First-principles data

When cubic ZrBa6S8 [Fm-3m] is calculated with r²SCAN and r²SCAN+rVV10, the static dielectric constant is 12.6.

When rhombohedral VSiF6 [R-3] is calculated with r²SCAN+U and HSE06, the static dielectric constant is 4.1.

When orthorhombic pentafluorophenylsilver [Cmcm] is calculated with r²SCAN and r²SCAN+rVV10, the static dielectric constant is 3.6.

When weberite-type La3TaO7 [Cmcm] is calculated with r²SCAN (remark: has imaginary modes), the static dielectric constant is 63.7.